formula; case; functional; remark; result
neutral Mn atom interacting with a neutral In atom in vacuum; lowest electronic state found, classical scattering by the repulsive part of the potential, Mn striking In at rest, by laboratory energy; scalar-relativistic r²SCAN; not checked against measurements; "S_n at 148 eV 289 eV Å²; S_n at 444 eV 523 eV Å²; S_n at 1478 eV 924 eV Å²; S_n at 4435 eV 1480 eV Å²"
gaseous SnMeF3; -; PBE0-D3(BJ); -; "dipole moment of the molecule, μ 4.67 D; highest occupied molecular orbital (HOMO) energy -10.20 eV; computed ε_LUMO − ε_HOMO 8.26 eV; zero point energy 110.7 kJ mol⁻¹; standard molar entropy at 298 K 358 J/(mol K); harmonic frequency of the strongest IR band 647 cm^-1"